DFT results

PBEsol on HSE06 geometries predicts that the $\mathrm{In_{Ga}}$-$\mathrm{Fe_{Ga}}$ complex in wurtzite gallium nitride (charge 0, spin 5/2, about Cs symmetry, nucleus: Ga with 4 N at 1.93 to 1.96 Å, 3.22 Å from the atom with the most spin, mean of 2 alike) (remark: the isotropic part lacks core polarization) has a Fermi contact term for ⁶⁹Ga of 8.62 MHz and a b(⁶⁹Ga) (axial hf term, A∥ = a + 2b) of 1.48 MHz.
DD-PBE0 on HSE06 geometries gives the $\mathrm{Va_{O}}$-$\mathrm{Li_{Ga}}$ complex in monoclinic gallium oxide (charge +1, spin 1/2, on the Ga site with 4 O at a mean 1.84 Å and the O site with 3 Ga at a mean 1.91 Å, about C1 symmetry, nucleus: Ga with 4 O at 1.83 to 1.86 Å, 3.34 Å from the atom with the most spin) (remark: the isotropic part lacks core polarization) a Fermi contact term for ⁶⁹Ga of -15.9 MHz and a b(⁶⁹Ga) (axial hf term, A∥ = a + 2b) of 0.46 MHz.